Calculated properties

Task: estimate the r²SCAN result for La2Pd2Al (C2/c).
Answer: elastic stiffness constant C11 110 GPa, elastic stiffness constant C12 64.8 GPa, elastic stiffness constant C13 59.1 GPa, elastic stiffness constant C22 110 GPa, elastic stiffness constant C23 67.2 GPa and elastic stiffness constant C33 114 GPa